Calculated properties

According to AMSET (on r2SCAN's bands), MgInGaTe2Se2 (R3m) has a mobility of electrons in the photodiode of 135.9 cm²/(V s) and a mobility of holes in the photodiode of 70.6 cm²/(V s). According to AMSET (on r2SCAN's bands), HfTaN3 (R-3) (wavelength: 355, thickness: 2000, diameter: 80, bias: 5, gap: HSE06, bands: semilocal) has a mobility of electrons in the photodiode of 118.2 cm²/(V s) and a mobility of holes in the photodiode of 48.7 cm²/(V s). According to AMSET (on r2SCAN's bands), Hf2ZrO3N2 (Cmcm) (wavelength: 248, thickness: 2000, diameter: 50, bias: 3, gap: HSE06, bands: semilocal) has a mobility of electrons in the photodiode of 61.7 cm²/(V s) and a mobility of holes in the photodiode of 45.4 cm²/(V s). According to AMSET (on r2SCAN's bands), LuYGaSbO7 (P4_122) has a mobility of electrons in the photodiode of 70.5 cm²/(V s) and a mobility of holes in the photodiode of 8.7 cm²/(V s). According to AMSET (on r2SCAN's bands), monoclinic HfO2 (wavelength: 213, thickness: 1200, diameter: 40, bias: 3, gap: HSE06, bands: semilocal) has a mobility of electrons in the photodiode of 23.2 cm²/(V s) and a mobility of holes in the photodiode of 10.5 cm²/(V s). According to AMSET (on r2SCAN's bands), HoHCl2 (P63/mmc) has a mobility of electrons in the photodiode of 5.5 cm²/(V s) and a mobility of holes in the photodiode of 7.3 cm²/(V s). At the a device simulation on DFT inputs level, Y2CS (P6_3/mmc) (wavelength: 850, thickness: 600, diameter: 5, bias: 1.2, gap: HSE06, bands: hse06, electron mobility: 120) (remark: with an input set by hand) shows a mobility of electrons in the photodiode of 120.0 cm²/(V s). At the AMSET (on r2SCAN's bands) level, MgSnN2 (P-4m2) (wavelength: 470, thickness: 500, diameter: 20, bias: 1.2, gap: HSE06, bands: semilocal) shows a mobility of electrons in the photodiode of 1345.4 cm²/(V s) and a mobility of holes in the photodiode of 27.9 cm²/(V s). At the AMSET (on r2SCAN's bands) level, In2Ga2AsP3 (C2) (wavelength: 670, thickness: 2000, diameter: 20, bias: 3, gap: HSE06, bands: semilocal, shift: 0.12) (remark: with an input set by hand) shows a mobility of electrons in the photodiode of 2863.9 cm²/(V s) and a mobility of holes in the photodiode of 239.2 cm²/(V s). At the AMSET (on r2SCAN's bands) level, MgZnSe2 (Pmn2_1) shows a mobility of electrons in the photodiode of 248.0 cm²/(V s) and a mobility of holes in the photodiode of 18.6 cm²/(V s). According to AMSET (on HSE06's bands), HgGaAlGeAs4 (P-42_1m) has a mobility of electrons in the photodiode of 4493.5 cm²/(V s) and a mobility of holes in the photodiode of 204.2 cm²/(V s). According to AMSET (on r2SCAN's bands), MgZnTe2 (I-42d) (wavelength: 455, thickness: 2000, diameter: 80, bias: 5, gap: HSE06, bands: semilocal) has a mobility of electrons in the photodiode of 329.5 cm²/(V s) and a mobility of holes in the photodiode of 39.3 cm²/(V s).